Simulation summary

R-type (parallel) bilayer GaS sliding from the AbbA BccB state to the AbbA CaaC state, layers pressed together at 2 GPa, registry given from bottom to top, anions as capital letters; r2SCAN+rVV10 (remark: not checked against measurements); lattice constant a (taken from the isolated layer and kept fixed): 3.576 Å; shift in the vacuum electrostatic potential step, Δ(V_above − V_below): 40.9 mV; switchable 2D polarisation (half the magnitude of the change in vertical dipole per unit area): 0.181 pC/m; potential energy barrier for sliding one layer over the other: 27.81 meV per unit cell; area-normalized sliding barrier: 2.511 meV Å⁻²; C11 (2D, monolayer): 97.3 N/m